{"formula": "InGaZnO4 with an amorphous structure", "case": "H atom (of a hydroxyl; nearest O at 0.979 and 2.07 Å; its O has Ga at 1.92 Å (which has 5 O), Ga at 2.06 Å (5 O)) at interstitial H (charge -1; as a hydroxyl; nearest metals Ga at 2.4 Å, Ga at 2.6 Å, Zn at 2.9 Å, In at 2.9 Å and Zn at 3.0 Å)", "xc": "HSE06 on r2SCAN geometries", "remark": "such values missed their lab check, which had only other elements; a learned potential made the glass; it may ionize in a larger cell; metals trap two of the electrons, and in HSE06 such forms are almost never as stable as charge +1; includes a lasting rearrangement of the glass", "²H quadrupole coupling constant C_Q [MHz]": 0.254, "asymmetry ηQ of the quadrupole coupling tensor": 0.09}